Simulation summary

Within HSE06 ΔSCF on r2SCAN+rVV10 geometries, an I atom (bonded to Hf; one of 3 alike) of intact adsorbed HfI4 on fluorinated monoclinic HfO2(-111), with 18.3 F per nm² (coverage 0.76 per nm²) (remark: its lab check passed, but had no case like this; the surface is metastable, as it has a lower form; at best metastable, as a reacted form is lower; a bond of the surface opens) is found to have a core-level I 3d5/2 binding energy (from the vacuum level of the adsorbate-free surface, calibrated to one measured line) of 625.20 eV.
Within RPBE ΔSCF on r2SCAN+rVV10 geometries, an I atom (bonded to 2 Ni of the surface) of reacted HfI4 (split into HfI2 (on Ni and Si), I (on Ni) and I (on Si)) on pristine (010) facet of Pnma NiSi (smallest lattice constant b) (areal coverage of 0.89 per square nanometer) (remark: its lab check passed, but had no case like this; the thin slab distorts; the surface is metastable, as it has a lower form; other products may be lower) is found to have a core-level I 3d5/2 binding energy (from the Fermi level, calibrated to one measured line) of 618.98 eV.
An I atom (in I3Ti; bonded to Ti, and to Ir of the surface; one of 2 alike) of reacted TiI4 (split into I3Ti (on Ir and O) and I (on Ir)) on Ir(111)-(2×2) with 0.25 ML of O in fcc sites (areal coverage of 0.98 per square nanometer) was studied in RPBE ΔSCF on r2SCAN+rVV10 geometries (remark: its lab check passed, but had no case like this; other products may be lower), where its core-level I 3d5/2 binding energy (from the Fermi level, calibrated to one measured line) equals 619.03 eV.
Within HSE06 ΔSCF on r2SCAN+rVV10 geometries, an I atom (bonded to Al of the surface) of reacted SiH2I2 (split into H2ISi (on Al and N) and I (on Al)) on bare AlN (10-10) substrate (areal coverage of 1.08 per square nanometer) (remark: its lab check passed, but had no case like this; other products may be lower) is found to have a core-level I 3d5/2 binding energy (from the vacuum level of the adsorbate-free surface, calibrated to one measured line) of 624.50 eV.